Calculated properties

MS-PBEl run on CdCsMgP₂Rb (Pmm2, #25) finished: volume = 30 Å³/atom
r²SCAN run on Cl₆LiNa₂Tl (Fm3̄m, #225) finished: volume = 26 Å³/atom
PET-OMat-S (machine-learned potential) run on AuNi₂Sn (P4/mmm, #123) finished: volume = 15 Å³/atom
rev-vdW-DF2 run on BaAu2AlGe (F222) finished: volume = 23 Å³/atom
r²SCAN+SOC run on Cu₃Ir (Pmmm, #47) finished: volume = 12 Å³/atom
GGA-PBEsol run on CaLa2HfO6 (R3) finished: volume = 15 Å³/atom
MS0 run on InB4N3P2 (Imm2) finished: volume = 10 Å³/atom
GGA-PBEsol run on Ba₃Se₅Si (I4/mcm, #140) finished: volume = 29 Å³/atom
GGA-PBEsol run on Mg₂N₃V (C2/c, #15) finished: volume = 11 Å³/atom
vdW-DF3-opt1 run on Ga₉Mo₂Ti (Fmmm, #69) finished: volume = 15 Å³/atom
HSE run on Al₃Ru₂Ti (Pm, #6) finished: volume = 15 Å³/atom
LDA run on Pd2Tl3 (P-3m1) finished: volume = 21 Å³/atom